Calculated properties

Calculations on CuInO$_{3}$ (space group R3m) with optB88-vdW yield a DOS within ~0.4 eV of E$_{F}$ of 0.384 states/eV per atom.
With LAK, we obtain for a Si-for-Te substitution in tetradymite-type Sb$_{2}$SeTe$_{2}$ (1/14 substitution) (remark: doubtful: it includes the strain energy of another functional's geometry) an energy of substitution of 2.24 eV.